Crystal; Space group; Method; Remark; Largest paramagnetic-state d-shell local moment at long times [μB]; Maximum short-time (τ = 0) d-shell moment [μB]
InRuBa2O6; Fm-3m, #225; PBEsol+DMFT; not the ground state; 2.386; 2.697